Computed values

formula	symmetry	case	functional	remark	result
tetragonal SrCa$_6$Cd intermetallic	P4/mmm	biaxial ε$_∥$ = -1.6%, (001) plane	PET-OMat-S (machine-learned potential)	doubtful: it relaxed to a cell whose proportions differ from the given one's by over 8%	volume 39.3 A^3/atom
HSnPO3	-	sheet, +2.25% uniaxial strain in its plane, at right angles to a shortest lattice vector, other dimensions held	DFT (r2SCAN)	-	ionization potential (IP) 6.41 eV
monoclinic Al$_4$Ga$_3$PAs$_6$	Cm	(100) biaxial strain, ε$_∥$ = +2%, ε$_⊥$ = 0	GFN1-xTB (tight binding)	-	strain energy E$_s$ 7.954 meV per atom; average in-plane stress (tensile positive) 2.656 GPa
trigonal Bi$_2$Mg$_3$	-	-	DFT (r2SCAN)	-	volume 27.8 A^3/atom
hexagonal VSiC$_2$	P6$_3$mc	-	DFT (PBEsol)	-	D(E) averaged from about 0.2 eV below to about 0.2 eV above E$_F$ 0.537 states/eV per atom
trigonal MnFe$_2$Ni$_9$ intermetallic	P$\bar{3}$m1	biaxial ε$_∥$ = -1.5%, (0001) plane	DFT (PBEsol)	-	D(E) averaged from about 0.4 eV below to about 0.4 eV above E$_F$ 0.846 states/eV per atom; spin polarization near E$_F$ -31.42 %; maximum local spin moment 3.119 μ_B; strain energy E$_s$ 7.313 meV per atom; average in-plane stress (tensile positive) -7.654 GPa
trigonal titanium chromium antimonide TiCrSb$_2$	P$\bar{3}$m1	-	SevenNet-l3i5 (machine-learned potential)	-	volume 20.8 A^3/atom
cubic Ga$_4$SbN$_3$	P$\bar{4}$3m	-	SCAN	-	D(E) averaged from about 0.2 eV below to about 0.2 eV above E$_F$ 0.205 states/eV per atom